Task: estimate the rev-vdW-DF2 result for TaNbSn3S7Se3 [#8].
Answer: E_mix (ref. Nb2Sn3S7Se3 and Ta2Sn3S7Se3, both Cm) -1.068 meV atom⁻¹